The (100) facet of Co₂Ni₃Al₂ (space group C2/m, no. 12) (11.2 Å film) was studied in HSE06, where its calculated band gap Eg equals 0.00 eV. Within HSE06, Cu₂Ni₂Zn₄SiGe (space group P2/m, no. 10) is found to have a calculated band gap Eg of 0.00 eV. Within HSE06, Ba2AuCu (space group Amm2) is found to have a calculated band gap Eg of 0.00 eV. Within HISS, the (100) facet of Fe₄Pt₄Ni (space group I4/mmm, no. 139) (8.1 Å film) is found to have a calculated band gap Eg of 0.00 eV.